Simulation summary

According to rev-vdW-DF2, SnMoSe2Te2 (P-6m2) has a DOS within ~0.2 eV of EF of 0.260 states/eV per atom.
At the r²SCAN level, cubic CuNi3 (Pm-3m) (pressure: 2 GPa) (remark: doubtful) shows a net spin moment of 0.4 μB per atom.
At the GGA-PBE level, rhombohedral Cd2AlNbS6 (R3) (biaxial ε∥ = +0.75%, (11-20) plane) shows an E(ε) − E(0) of 0.504 meV atom⁻¹ and a direction-averaged in-plane stress σip (positive for tension) of 0.615 GPa.
According to GW (G0W0@PBE), trigonal Zn3SSeTe (P3m1) has a calculated minimum vertical band gap of 0.968 eV.
According to Tersoff (force field), trigonal ordered Ge0.75Si0.25 (P-3m1) (uniaxially strained by +0.8% along [0001]) has an E(ε) − E(0) of 0.690 meV atom⁻¹ and a σ (uniaxial, tension positive) of 1.258 GPa.
According to revTPSS, tetragonal barium aluminum tantalate (P4/mmm) has a heat of formation of -3.0 eV atom⁻¹.
At the GGA-PBE level, tetragonal La2RuCuSb4 (P-4m2) shows a DOS within ~0.2 eV of EF of 0.734 states/eV per atom, a spin polarization P close to the Fermi level of 1.36 % and a maximum atom-resolved spin moment of 0.222 μB.
According to GGA-PBE, trigonal YLuAl2O6 (P-3m1) has an atomic volume of 12 Å³/atom.
According to GGA-PBEsol, trigonal MgGeO2 (P3m1) has an electron band mass of 0.83 m_0.
According to r²SCAN, monoclinic ordered W0.75Mo0.25Si2 (P2/m) (biaxial ε∥ = -1.5%, (010) plane) has an a-axis lattice constant of 4.448 Å, a b of 4.566 Å, a lattice parameter c of 7.733 Å, a volumetric mass density of 9.222 g/cc, a mean distance to the closest neighbouring atom of 2.553 Å and a d_min(Mo–first shell) of 2.570 Å.
According to DFT-LDA, monoclinic NbTi2Ni2Si3 (Pm) has a DOS within ~0.2 eV of EF of 0.862 states/eV per atom.
According to GGA-PBE, Au2GeO2 (C2/c) (on the lattice of Ag2GeO2) has a calculated bandgap of 1.0 eV.
According to r2SCAN0, orthorhombic Rb2Au2Ti2PN3 (Fmm2) has a calculated bandgap of 2.0 eV.
According to optB88-vdW, trigonal Cd3HgZn2S6 (P3m1) has an electron band mass of 0.11 m_0.
At the PET-OMAD-S (machine-learned potential) level, rhombohedral ordered Cs0.5K0.5Br (R-3m) (pressure: 2 GPa) shows a C44 of 17.84 GPa, a polycrystalline Poisson's ratio ν (Hill average) of 0.347, a vL (polycrystal) of 2.942 km/s, an isotropic aggregate VS of 1.423 km/s and an elastic-constant Debye temperature TD of 144.1 K.
According to r²SCAN, trigonal AlBNP (P3m1) (at the lattice parameters of GaBNP) (remark: without LO-TO splitting) has a top zone-centre optical mode of 808 1/cm.